First-principles data

Task: estimate the HSE06 on r²SCAN+rVV10 geometries result for a freestanding (112)-oriented tetragonal ZrO$_{2}$ (P42/nmc) thin film with a thickness of 4 cation layers (orientation given in the axes of a 3.6 × 3.6 × 5.2 Å cell, both faces clean) (remark: not checked against measurements; the film left that phase as it relaxed, and what it became depends on the search).
Answer: surface excess energy per unit area relative to the parent crystal, averaged over both sides 1.294 J/m², energy difference E − E$_{m}$ (m: bulk monoclinic P21/c phase) 842.0 meV per cation and absolute difference in E$_{vac}$ between the top and bottom surfaces 0.00 eV

Q: What does r²SCAN+rVV10 give for a freestanding (110)-oriented tetragonal Hf$_{0.5}$Zr$_{0.5}$O$_{2}$ (P42/nmc) thin film with a thickness of 5 cation layers (indices in the a, b, c = 3.6, 3.6, 5.2 Å setting, Hf/Zr alternating plane by plane, adsorbate-free) (remark: not checked against measurements; the film left that phase as it relaxed, and what it became depends on the search)?
A: The surface excess energy per unit area relative to the parent crystal, averaged over both sides is 1.617 J/m², the energy difference E − E$_{m}$ (m: bulk monoclinic P21/c phase) is 624.1 meV per cation and the absolute difference in E$_{vac}$ between the top and bottom surfaces is 0.08 eV.

Task: estimate the one-shot HSE06 on r²SCAN+rVV10 orbitals and geometries result for a vacuum-separated HfO$_{2}$ (001) slab containing 6 cation planes and constructed from the non-centrosymmetric orthorhombic structure (space group Pca2_1) (polar axis [001], 2 NH$_{3}$ added to each side of the 26 Å² surface cell, positive and negative refer to the as-cut polarization) (remark: not checked against measurements; the film left that phase as it relaxed, and what it became depends on the search).
Answer: slab energy in excess of the bulk crystal and free NH$_{3}$ at 0 K, divided by the total area of both surfaces 0.584 J/m² and E$_{form}$ from bulk monoclinic P21/c and free molecular NH$_{3}$ at 0 K 231.1 meV per cation